First-principles data

Within r2SCAN, In$_6$Ga$_8$Sn (R$\bar{3}$, #148) is found to have a wavelength (dip in reflectance) of 410 nm and a reflectance (dip in reflectance) of 71 %.